DFT results

- Au2InAl2 [P6_3/mmc]: r2SCAN meta-GGA Al 3p orbital occupancy per atom 2.1, centroid of the occupied Al 3p PDOS (E_F = 0) -3.93 eV
- Rb2Ag2GeSe4 [Fddd]: r²SCAN+rVV10 Rb 4p orbital occupancy per atom 6.0, DOS-weighted average of E − E_VBM over occupied Rb 4p states -10.47 eV, Ag 4d orbital occupancy per atom 9.8, DOS-weighted average of E − E_VBM over occupied Ag 4d states -3.25 eV, Ge 4s orbital occupancy per atom 1.3, DOS-weighted average of E − E_VBM over occupied Ge 4s states -9.15 eV
- MgHfIr2 [P4/mmm]: r2SCAN meta-GGA Hf 5d orbital occupancy per atom 3.1, centroid of the occupied Hf 5d PDOS (E_F = 0) -3.72 eV, Ir 5d orbital occupancy per atom 8.2, centroid of the occupied Ir 5d PDOS (E_F = 0) -3.21 eV
- 2×2×2 charge-density-wave TiSe2: r²SCAN+rVV10 Ti 3d orbital occupancy per atom 2.7, centroid of the occupied Ti 3d PDOS (E_F = 0) -2.94 eV, Se 4p orbital occupancy per atom 4.5, centroid of the occupied Se 4p PDOS (E_F = 0) -2.96 eV